Computed values

free-standing wz-GaN(10-10) (bulk space group P6_3mc, thickness of 6 cation layers), 2×1 cell, bare, 1 In_Ga per 33 Å² cell, dopants in the second cation layer by PBEsol on r2SCAN+rVV10 geometries (remark: the same calculation in r2SCAN+rVV10 missed its lab check) → segregation energy of In from the film's middle, negative if favorable -0.085 eV per In